Simulation summary

[DFT-HSE06] silver nickel chloride (AgNiCl3) [R-3]: theoretical band gap = 3.81 eV
[vdW-DF-cx] SbAsP2Se6 [Cm], spin polarization neglected: theoretical band gap = 0.27 eV
[DFT-r2SCAN] intermetallic BaAu4Ga4 [P4/mbm], spin polarization neglected: theoretical band gap = 0.00 eV
[DFT-PBE] vanadium cobalt boride (V2CoB6) [R-3m], spin polarization neglected: theoretical band gap = 0.00 eV
[r²SCAN+rVV10] scandium tin fluoride (Sc2SnF8) [Immm]: theoretical band gap = 4.14 eV
[DFT-r2SCAN] Mg2SiO4 [Fd-3m]: theoretical band gap = 5.96 eV; vs measured: Mg2SiO4 (forsterite, Pnma): band gap 8.4 eV (single crystal)
[r²SCAN+rVV10] AgCu2VSe4 [P-42m]: theoretical band gap = 0.84 eV
[r²SCAN+U] NbO(PO4) [P4/n]: theoretical band gap = 3.82 eV
[DFT-HSE06] NaLiO [P4/nmm]: theoretical band gap = 5.18 eV
[DD-r²SCANH with spin-orbit coupling] strontium oxide (SrO) [P6_3/mmc]: theoretical band gap = 5.96 eV; vs measured: SrO (NaCl type, Fm-3m): band gap 6.0 eV (approximate)
[DFT-HSE06] barium cadmium arsenide (Ba2CdAs2) [Cmc2_1]: theoretical band gap = 1.07 eV
[DFT-r2SCAN] Li4LaNi2N3 [R-3m]: theoretical band gap = 0.50 eV